PBEsol run on Ti5Pt4Pd (P4/mmm, no. 123) finished: formation energy from the elements = -0.9 eV atom⁻¹
r²SCAN run on Cd6Se4TeS (C222) finished: formation energy from the elements = -0.7 eV atom⁻¹
HSE06 run on Sr4Ca2SnGeTe8 (C2/m, no. 12) finished: formation energy from the elements = -1.4 eV atom⁻¹
r²SCAN run on CuGeP2 (I-42d, no. 122) finished: formation energy from the elements = -0.1 eV atom⁻¹
rMS-RPBEl run on Mg4NiAu2 (R-3m) (remark: doubtful: it includes the strain energy of another functional's geometry) finished: formation energy from the elements = -0.4 eV atom⁻¹
r²SCAN run on Zr2CuAg3Si4 (C222, no. 21) finished: formation energy from the elements = -0.2 eV atom⁻¹
WC run on Sc2FeAg (P4/mmm, no. 123) (remark: doubtful: it includes the strain energy of another functional's geometry) finished: formation energy from the elements = -0.3 eV atom⁻¹
PET-OMat-S (machine-learned potential) run on In4Ga2Sb5P (C2, no. 5) finished: formation energy from the elements = 0.1 eV atom⁻¹
PBEsol run on VCo5 (Cmmm, no. 65) (remark: doubtful) finished: formation energy from the elements = -0.1 eV atom⁻¹
PBEsol run on quadruple perovskite Cu3AgV4O12 finished: formation energy from the elements = -1.7 eV atom⁻¹
r2SCAN+SOC run on Ru9Zn7Sb8 (Fm-3m, no. 225) finished: formation energy from the elements = -0.2 eV atom⁻¹
HSE06 run on In3GaAs4 (Amm2, no. 38) finished: formation energy from the elements = -0.3 eV atom⁻¹
MACE-MPA-0 (machine-learned potential) run on NbAuAl (P63/mmc, no. 194) finished: formation energy from the elements = -0.3 eV atom⁻¹
vdW-DF-cx run on Tl2LiAgIBrCl2 (Pmm2) finished: formation energy from the elements = -1.0 eV atom⁻¹
r2SCAN-L run on AlNiTe2Br2 (P-1, no. 2) (remark: doubtful: it includes the strain energy of another functional's geometry) finished: formation energy from the elements = -0.6 eV atom⁻¹
HSE06 run on TaNb2Mn3 (P4/mmm) (remark: doubtful: it includes the strain energy of another functional's geometry) finished: formation energy from the elements = 0.5 eV atom⁻¹